formula	system	method	remark	segregation energy relative to a substitutional site in bulk CuAl2 (negative = favorable segregation) [eV]
tin substituting for copper at the (211) twin boundary in θ-CuAl2	replacing copper 0.7 Å from the grain-boundary plane, one solute atom for every 0.74 nm²	DFT-r2SCAN	not checked against measurements; a lower, rearranged form isn't counted	-0.38